compound  symmetry  system  theory  remark  result
coherently strained Zn on Al(110)  -  -  RPBE  the same calculation in r2SCAN+rVV10 missed its lab check on wetting  energy change per atom on transferring metal from its unstrained bulk to monolayer 1 (negative when it wets) -0.18 eV; differential formation energy per atom of monolayer 2 (reference: unstrained bulk metal) 0.05 eV; surface energy change Δγ at 1 ML, with the film metal referenced to its bulk -0.25 J/m2; binding energy per atom of the first monolayer relative to free atoms (positive = bound) 0.93 eV; energy per film atom to move the first monolayer from on top of the substrate to just below its top layer 0.22 eV
Pca2₁ HfO$_{2}$ with 6.25% La on cation sites, compensated by vacancies on 1.56% of O sites  -  (111) film at +1% biaxial strain, one quasi-random Hf30La2O63 cell, single domain, axis 1 the long one and 3 along the polarization as counted from fluorite  LDA  not checked against measurements  effective piezoelectric coefficient d$_{33}$,f of a clamped film along the film normal -1.64 pm/V
In_Li at the 180° (11$\bar{2}$0) DW in R3c-LiNbO$_{3}$  -  the Y wall, charge +2, defect at (0.25, 0.25, 0.25) of the non-polar parent's rhombohedral cell, one defect per 82 Å² of wall  HSE06 on r2SCAN+rVV10 geometries  not checked against measurements; uncorrected for its images' field, which can attract the wall  defect binding energy at the domain wall, where positive values favor binding 0.010 eV; unsigned energy difference of the defect between the two domains 0.001 eV
bare W(110)  -  reaction SiMe2(NMe2)2 → C6H17N2Si* + H* (by C-H scission; SiMe2(NMe2)2 = bis(dimethylamino)dimethylsilane), 1.13 nm² cell  RPBE//r2SCAN+rVV10  not checked against measurements  reaction energy with the products still adsorbed, referenced to the separated reactants 0.34 eV
α-quartz SiO2  P3221  B on Si's site next to N on O's site, charge +1, spin 1/2, about C1 symmetry, nucleus: N with 1 O at 1.33 Å, 1 B at 1.54 Å and 1 Si at 1.89 Å, part of the defect and with the most spin  HSE  -  isotropic hyperfine parameter A$_{iso}$ of ¹⁴N 35.1 MHz; dipolar hyperfine coupling T of ¹⁴N (A∥ = A$_{iso}$ + 2T) 37.2 MHz; ¹⁴N quadrupole coupling constant e²qQ/h 4.83 MHz; nuclear quadrupole coupling asymmetry η 0.62; ∫(ρ↑ − ρ↓) dV over the atom's Voronoi cell 0.664 electrons; s-orbital spin population in the atom's PAW sphere 0.021 electrons
bismuth atom replacing selenium in a free-standing 2H-WSe$_{2}$ monolayer  -  -  dielectric-dependent range-separated hybrid r2SCAN  such values missed their lab check  ε(0/+1) − E$_{v}$ 0.21 eV; E$_{c}$ − ε(0/+1) 2.37 eV; ε(+1/0) − E$_{vac}$ -5.56 eV; ε(−1/0) − E$_{v}$ 1.09 eV; E$_{c}$ − ε(−1/0) 1.49 eV; ε(0/-1) − E$_{vac}$ -4.68 eV
P21/c Hf$_{0.5}$Zr$_{0.5}$O$_{2}$ with 3.12% of the cations replaced by Be, charge-balanced by O vacancies at 1.56% site concentration  -  clamped to the polar phase's (001) plane at +2% biaxial strain, in its own lowest orientation, one quasi-random Zr16Hf15BeO63 cell  r2SCAN+rVV10  -  Z*(Be), mean 2.03 e; Z*(Hf), mean 5.16 e; Z*(Zr), mean 5.22 e; Z*(O), mean -2.59 e
amorphous In-Ga-Zn oxide (In:Ga:Zn = 4:2:3)  -  In atom (neighbours O at 2.07, 2.08, 2.11 and 2.21 Å; nearest metal In at 2.99 Å; 2.19 Å from the defect) at an O vacancy holding one H (charge 0; as H on metal; the missing O was bonded to 2 In and 1 Zn; nearest metals In at 1.8 Å, Zn at 2.0 Å, In at 2.2 Å, In at 3.5 Å and Ga at 3.5 Å)  HSE06 on r2SCAN geometries  not checked against measurements; a learned potential made the glass; it may ionize in a larger cell; this method's Ga and In couplings were 30 to 70% too small in two measured radicals; the isotropic part lacks core polarization; this form is never the stable one in HSE06  ¹¹⁵In hyperfine tensor average (A$_{xx}$ + A$_{yy}$ + A$_{zz}$)/3 1345 MHz; principal hyperfine parameter A$_{ii}$ of ¹¹⁵In (smallest in magnitude) 1302 MHz; second-strongest principal hyperfine coupling to the indium-115 nucleus 1305 MHz; ¹¹⁵In hyperfine interaction along the principal axis of strongest coupling 1428 MHz
Cu2O(100) with 5.6 bridging OH per nm² (a model of copper's native oxide)  -  tetrakis(dimethylamido)hafnium adsorbed on a full inhibitor layer of aniline (bound by aniline + OH* → C6H6N* + H2O; 4.2 per nm²), less one molecule per cell,, 1.43 nm² cell, gas at 10 Pa  transition-state theory on HSE06-D3(BJ)//r2SCAN+rVV10  not checked against measurements; with estimated vibrations  log10 of the equilibrium site occupancy (fraction of sites) by the intact molecule at 250 °C, neglecting reactions -6.4
near-interface As dangling bond backed by Al, Ga and In (one each) in an Al2O3 on As-terminated In0.5Ga0.5As(001) stack  -  1.0 Å into the In0.5Ga0.5As from interface 2, the lower As-terminated (001) face of In0.5Ga0.5As against Al2O3, total charge +1, reaction: As-H + H on an anion → bare As + H2  HSE  one path at one site in one model; the bonds that change differ from those named; an end point may not be fully relaxed; more than one step, with one saddle converged; a lower spin state wasn't relaxed; not checked against measurements  reverse reaction barrier 0.74 eV
cation-anion co-doped HfO$_{2}$ (La on 6.25% of metal sites, F on 3.12% of anion sites) in the antipolar orthorhombic Pbca phase  -  stress-free, one quasi-random Hf30La2O62F2 cell  HSE06 on r2SCAN+rVV10 geometries  not checked against measurements  E$_{HOMO}$ − E$_{HOMO}$(polar Pca2_1 phase), anion-aligned -0.01 eV; conduction band minimum relative to that of the polar Pca21 phase (aligned at the anions) -0.20 eV
water-induced silicon–oxygen bond rupture in a cluster model of P2O5–SiO2 glass, SiF$_{3}$-OPO(OH)$_{2}$, in aqueous media  -  3 further explicit waters, in pure water, associative path  ωB97M-V/SMD//B3LYP-D4  this method missed its lab check  electronic energy of the post-reaction complex with respect to the separated reactants -81.0 kJ mol⁻¹
Si (silicon)  #194  1/3[$\bar{1}$2$\bar{1}$0](10$\bar{1}$0) slip, between atomic planes 1.11 Å apart, between its closer planes  PBEsol on r2SCAN geometries  not checked against measurements  unstable stacking fault energy γ$_{usf}$ with relaxation only normal to the slip plane 2172 mJ/m²
gaseous Hf(N(CH3)2)3Cp  -  -  PBE0-D3(BJ)  -  Hf-N bond length (central atom to ligand) 2.043 Å; r$_{min}$(Hf–C) from the Hf center to the ligand 2.514 Å; maximum Hf-C bond length (center to ligand) 2.555 Å; net atomic charge of the central Hf (IAO analysis) 1.34 e; Bader charge of the central Hf atom 2.39 e
gaseous ZnCl2  -  name: zinc dichloride  ωB97X-D3(BJ)  -  q$_{Hirshfeld}$(Zn) 0.56 e; Hirshfeld partial charge on each chlorine atom -0.28 e
gas-phase ion-pair formation e⁻ + RhMe(CO)3 → RhMe(CO)2⁻ + CO⁺ + e⁻  -  -  ωB97M-V//ωB97X-D3(BJ)  not checked against measurements  thermodynamic threshold (T = 0 K) 14.39 eV
β-Si3N4(0001) with 6.0 NH2 and 6.0 NH per nm²  -  reaction N-AlEt2* + NH3 → N-AlEt(NH2)* + C2H6 (co-reactant's ligand exchange; following N-H* + AlEt3 → N-AlEt2* + C2H6; the grafted Al is bonded to one N and two NH2 of the surface), 1.50 nm² cell  rev-vdW-DF2//r2SCAN+rVV10  not checked against measurements  adsorption energy before reaction (negative if bound) -0.31 eV; E(separated products) − E(separated reactants) -0.97 eV; reaction energy from separated reactants to separated products, best site found -1.21 eV; ΔE$_{rxn}$ from the separated reactants to the adsorbed products, prior to desorption -1.18 eV; desorption energy of the gaseous product 0.21 eV
bixbyite yttrium oxide  -  Nb dopant on an Y site, on the 8a site with 6 O neighbours at a mean 2.28 Å  DD-RSH-CAM  this charge state isn't settled  closest niobium–oxygen distance, charge state +2 2.00 Å; niobium displacement from the lattice site in the +2 charge state 0.00 Å; closest niobium–oxygen distance, charge state +1 2.09 Å; niobium displacement from the lattice site in the +1 charge state 0.00 Å; closest niobium–oxygen distance, charge state 0 2.18 Å; niobium displacement from the lattice site in the 0 charge state 0.00 Å
gas-phase dissociation Ti(NMe2)(OH)2 → Ti(OH)2 + NMe2  -  -  B2GP-PLYP-D3(BJ)//ωB97X-D3(BJ)  not checked against measurements  energy required to break the bond at T = 0 K 3.54 eV
m-ZrO$_{2}$ (space group P21/c) with substitutional La at 3.12% and Gd at 3.12% of cation sites plus charge-compensating vacancies at 1.56% of O sites  -  stress-free, one quasi-random Zr30LaGdO63 cell  r²SCAN  not checked against measurements  tr(ε$_{∞}$)/3 4.80
RhB  P63/mmc  -  TASK  not checked against measurements  Sharvin conductance per unit area through the (0001) plane 0.480 ×10¹⁵ S/m²; Sharvin conductance per unit area through the (10$\bar{1}$0) plane 0.355 ×10¹⁵ S/m²; Sharvin conductance per unit area through the (11$\bar{2}$0) plane 0.363 ×10¹⁵ S/m²; Sharvin conductance per unit area through the (10$\bar{1}$1) plane 0.417 ×10¹⁵ S/m²; ⟨G/A⟩ in the ballistic limit, averaged over all plane normals 0.410 ×10¹⁵ S/m²
one Ru solute atom at a substitutional site 2.0 Å under the FM Ni(111) surface  -  -  rev-vdW-DF2  this method missed its lab check on pure metals  formation energy of substitutional Ru on the Ni site, referenced to solid Ru and ferromagnetic solid Ni 0.50 eV; impurity segregation energy, E(this site) − E(same site type 4.0 Å deep) -0.02 eV
the sublimation 1/2 Ta2(OiPr)8(OMe)2(s) → TaC13H31O5(g)  -  molecular crystal, space group P-1, 1 formula unit per primitive cell  r2SCAN-D4//rev-vdW-DF2  the same calculation in rev-vdW-DF2 missed its lab check on differences between like compounds  static sublimation energy without vibrational contributions 140.4 kJ mol⁻¹; enthalpy of sublimation at 298 K 136.2 kJ mol⁻¹
HNMe2 adsorbed on hydroxylated β-Ga2O3(010), with 5.8 terminal OH and 5.8 bridging OH per nm²  -  coverage 0.73 per nm², intact  r2SCAN+rVV10  -  net charge of the adsorbed species by Bader partitioning 0.12 e; shift in the local vacuum level above the surface upon adsorption -0.43 eV
the reaction CH3NCH* → CH3N* + CH* on Al-terminated Al3Ta(110)  -  -  rev-vdW-DF2  -  C-N bond length in the transition state (breaking bond) 2.05 Å; ν$_{imag}$ of the transition state (magnitude, slab frozen) 365 cm^-1; net Bader charge of the adsorbate at the transition state -2.36 e; ZPE difference between transition state and initial state -0.10 eV
4H-silicon carbide  -  vanadium dopant on a Si site, on the quasi-cubic site of Si, net spin 0 μB at charge +1 and 1 μB at charge 0  DD-r2SCAN  -  ε(0/+1) − E$_{v}$ 1.20 eV; E$_{c}$ − ε(0/+1) 2.30 eV
gaseous BMe(PH3)  -  name: methyl(phosphine)boron  binary-encounter-Bethe (BEB) theory on Hartree-Fock orbitals with an ωB97M-V threshold  not checked against measurements; a ground state's spin is unsure  total ionization cross section at an incident electron energy of 8 eV 0.338 Å²; total ionization cross section at an incident electron energy of 10 eV 1.08 Å²; total ionization cross section at an incident electron energy of 12 eV 1.70 Å²; total ionization cross section at an incident electron energy of 15 eV 2.64 Å²; total ionization cross section at an incident electron energy of 20 eV 4.98 Å²; total ionization cross section at an incident electron energy of 30 eV 8.05 Å²
amorphous mixed oxide of indium, gallium and zinc in the atomic proportions 1:1:2  -  O atom (neighbours Zn at 1.89 Å (which has 4 O), Ga at 1.92 Å (4 O), Ga at 1.95 Å (4 O), Zn at 2.09 Å (4 O)), defect-free, quenched sample 6  LAK ΔSCF on r2SCAN geometries  not checked against measurements; a learned potential made the glass  O 1s core-level shift (CLS) from the mean O binding energy in the pristine film 1.50 eV
gas-phase reaction MoOF4 + C6H5OH → Mo(OC6H5)(OH)F4  -  second reactant: a molecular model of a phenolic hydroxyl; surface modeled: an oxidised carbon mask, or a resist  transition-state theory with Eckart tunneling on ωB97M-V//ωB97X-D3(BJ) (ωB97X-V for some structures)  not checked against measurements  log10 of the reaction efficiency k/k$_{coll}$ at 100 °C in the high-pressure limit -19.1; log10 of the reaction efficiency k/k$_{coll}$ at 200 °C in the high-pressure limit -16.4; log10 of the reaction efficiency k/k$_{coll}$ at 300 °C in the high-pressure limit -14.6; log10 of the reaction efficiency k/k$_{coll}$ at 400 °C in the high-pressure limit -13.3
La occupying one Hf lattice site in an orthorhombic-phase Hf$_{0.5}$Zr$_{0.5}$O$_{2}$ stack with TiN(111) top and bottom electrodes and excess O at an areal density of 5.6 nm⁻²  -  2.8 Å from the electrode's outer plane at interface 1, at a site bonded to 7 O, 6.3×10¹³ per cm²  LAK  one site in one model  ΔN$_{Bader}$ of the electrode due to the defect (positive for electrons gained) -0.40; Bader charge of the La atom 2.03 e
clean TiN (100) facet  -  RuO4 adsorbed on a full inhibitor layer of pivalic acid (bound by tBuCOOH → C5H9O2* + ½ H2; 3.9 per nm²), less one molecule per cell,, 1.78 nm² cell, gas at 10 Pa  transition-state theory on optB88-vdW//r2SCAN+rVV10  not checked against measurements; its electronic state is in doubt; with estimated vibrations  log10 of the equilibrium site occupancy (fraction of sites) by the intact molecule at 250 °C, neglecting reactions 0.0
fluorine interstitial in low-density a-InGaZnO$_{4}$ with a density of 5.53 g cm⁻³  -  at a site where it rests at charge -1 as a fluoride ion, with F bonded to Zn at 2.02 Å, In at 2.31 Å, Fermi level at the conduction band minimum, against ½F2  HISS  a learned potential made the glass; not checked against measurements; one site in one model  defect formation energy, q = -1 -4.69 eV